| Formula | Symmetry | System | Method | Result |
|---|---|---|---|---|
| monoclinic SrCa2Zn9 | C2/m, #12 | substitutional Ta impurity at the Ca site, substituted fraction x = 1/6 | r2SCAN+D3(BJ)-ATM | density of states within about 0.4 eV of the Fermi level 0.434 states/eV per atom |
| hexagonal CoNiCu2 | P-6m2, #187 | - | SOGGA | density of states within about 0.4 eV of the Fermi level 1.022 states/eV per atom; spin polarisation near the Fermi level -48.72 %; largest spin moment on one atom 1.564 μB |